{"compound": "VO₂", "space_group": "I4/m", "method": "r2SCAN+U", "crystal density [g cm⁻³]": 3.82, "formation energy with respect to competing phases [meV atom⁻¹]": 60, "lab value": "VO2 (P21/c): density 4.65 g/cm³"}
{"compound": "RbH₃N₄O₁₂", "space_group": "P6₃", "method": "r2SCAN+rVV10", "crystal density [g cm⁻³]": 2.14, "formation energy with respect to competing phases [meV atom⁻¹]": 5, "cohesive energy [eV atom⁻¹]": 3.71}
{"compound": "L12 Ir₃Nb", "method": "DFT-r2SCAN", "crystal density [g cm⁻³]": 18.75, "formation energy with respect to competing phases [meV atom⁻¹]": 9, "cohesive energy [eV atom⁻¹]": 7.63, "density of states at the Fermi energy [per eV per atom]": 0.31, "lab value": "density 18.8 g/cm³ (L12)"}
{"compound": "TcSc₂₂CaSe₂₄S₂₄", "space_group": "P1", "method": "DFT-r2SCAN", "crystal density [g cm⁻³]": 4.04, "formation energy with respect to competing phases [meV atom⁻¹]": 97}
{"compound": "AlGaN₂", "space_group": "P3m1", "method": "r2SCAN+rVV10", "crystal density [g cm⁻³]": 4.77, "formation energy with respect to competing phases [meV atom⁻¹]": 8, "cohesive energy [eV atom⁻¹]": 5.28}
{"compound": "Ta₂Zn₂O₇", "space_group": "C2/m", "method": "r2SCAN+rVV10", "crystal density [g cm⁻³]": 6.88, "formation energy with respect to competing phases [meV atom⁻¹]": 124, "cohesive energy [eV atom⁻¹]": 6.14}
{"compound": "Sn₂Mn₆B", "space_group": "Fm-3m", "method": "DFT-r2SCAN", "crystal density [g cm⁻³]": 7.06, "formation energy with respect to competing phases [meV atom⁻¹]": 64, "cohesive energy [eV atom⁻¹]": 3.64, "density of states at the Fermi energy [per eV per atom]": 0.56}
{"compound": "Ag2HgSI2", "space_group": "Cmc21", "method": "r2SCAN+rVV10", "crystal density [g cm⁻³]": 6.34, "formation energy with respect to competing phases [meV atom⁻¹]": 5, "cohesive energy [eV atom⁻¹]": 2.44, "lab value": "Ag2HgSI2 (orthorhombic): density 6.35 g/cm³ (X-ray density)"}